First-principles data

Calculations on chd adsorbed on Mo(110) precovered with 3.6 PF3 per nm² (1.12 nm² cell, chd: 1,3-cyclohexadiene) with rev-vdW-DF2 yield a d_min(C–Mo), adsorbate C to surface Mo of 2.19 Å, a d_min(H–Mo), adsorbate H to surface Mo of 2.02 Å, a d_max(C-C) within the adsorbate of 1.54 Å and a C–H bond length in the adsorbate of 1.16 Å.